First-principles data

Formula; Symmetry; Method; Formation energy [eV/atom]; observed
Li₂C₈(CO₃); P6̄; r2SCAN+rVV10; -0.84; -
K₂SrOsO₆; P2₁/c; DFT (PBE); -1.70; -
CeNi₄Hg; F4̄3m; DFT (PBE); -0.34; -
Ba2OSe; P4/nmm; r2SCAN+rVV10; -2.58; -
KNaCr2S4; Imma; DFT (PBE); -0.88; -
KMnO₂; C2/m; r2SCAN+U+rVV10; -1.95; -
Mo₃S₄; P6₃/m; r2SCAN meta-GGA; -0.73; -
K₅InTe₄; I4̄; r2SCAN+rVV10; -1.05; -
KLuHf₂O₆; Pmn2₁; DFT (PBE); -3.17; -
LiScHfO₄; I4̄m2; HSE06 hybrid DFT; -3.32; -
barium copper sulfide fluoride (BaCuSF); P4/nmm; r2SCANh; -2.34; -
dicesium tin hexaiodide (Cs₂SnI₆); Fm3̄m; DFT (PBE); -0.93; -
CsMgBi; P4/nmm; HSEsol; -0.61; -
vacancy-ordered double perovskite cesium chlorostannate; -; HSEsol; -1.68; -
PaAs₂; P4/nmm; r2SCAN meta-GGA; -1.06; -
Rb₃Mn₂Ge₂O₈; P1; DFT (PBE); -1.62; -
cubic perovskite lead metagermanate; -; HSE06 hybrid DFT; -1.29; -
orthorhombic MnAl₆; -; r2SCAN meta-GGA; -0.12; formation enthalpy -0.134 eV/atom (298 K)
potassium trifluoroberyllate (KBeF₃); Pnma; r2SCAN+rVV10; -3.41; -
Ca2FeTaO6; R3; r2SCAN+U; -3.00; -
SrCuMnAsO₆; C2; r2SCAN meta-GGA; -1.80; -
Li(NH₃)I; Cmc2₁; optB86b-vdW; -0.69; -
MgMnV₂O₆; P1; r2SCAN+U; -2.53; -
MnPtO₄; P2/m; r2SCAN meta-GGA; -1.29; -